Simulation summary

At the DFT-PBEsol level, Cd2SeTe (P3m1) (-1.6% biaxial strain in the (0001) plane) (remark: doubtful: the gap is so narrow that the bands may be crossed or inverted) shows a calculated band gap of 0.1 eV.
At the PBE0@PBE level, SnGeO4 (P321) (at 0.5 GPa) shows a calculated band gap of 4.7 eV.
At the WC level, LaBiAl2O6 (R32) (+1.5% biaxial strain in the (0001) plane) shows a calculated band gap of 2.5 eV.
At the HSE06@PBE level, ZrGeSi4N8 (R3m) (+2% biaxial strain in the (11-20) plane) shows a calculated band gap of 2.4 eV.
At the PBE0@PBE level, bismuth oxychloride (Pnma) shows a calculated band gap of 4.7 eV. Measurements on BiOCl (P4/nmm) find a band gap of 3.2 eV (approximate value).
At the DFT-PBE level, ZrLi8O6 (R-3) (at 9 GPa) shows a calculated band gap of 5.2 eV.
According to DFT (LDA), AuMn (Pm-3m) (on the lattice of MnHg) has a calculated band gap of 0.0 eV. When unstrained AuMn (phase not stated) is measured, the band gap is 0 eV (metallic, no gap).
At the DFT-r2SCAN level, ordered WSe1.5Te0.5 (P3m1) (+0.5% biaxial strain in the (0001) plane) shows a calculated band gap of 0.9 eV.
At the PBE+D3 level, Cu2NI (C2) shows a calculated band gap of 0.0 eV.
According to DFT-r2SCAN, lithium thiophosphate (I-42m) (+2% uniaxial strain along [110]) has a calculated band gap of 3.3 eV.
According to DFT-PBEsol, ordered W0.8Mo0.2N (P-6m2) (+1% uniaxial strain along [0001]) has a calculated band gap of 0.0 eV.
According to vdW-DF-C09, AlBP2 (P-6m2) (remark: doubtful: it relaxed to a cell whose proportions differ from the given one's by over 8%) has a calculated band gap of 0.6 eV.
At the PBEsol0 level, AlGaP2Se8 (C2) shows a calculated band gap of 2.4 eV.
According to GW (G₀W₀@PBE), c-boron arsenide (+3.38% shear strain between [110] and [001]) has a calculated band gap of 1.6 eV. Measurements on unstrained BAs (zincblende, F-43m) find a band gap of 1.82 eV.
At the HSE03 level, ordered Sc0.6Ga0.4N (I4/mmm) shows a calculated band gap of 1.4 eV.
According to DFT-PBE, In2Ga2As3Sb (Pm) has a calculated band gap of 0.0 eV.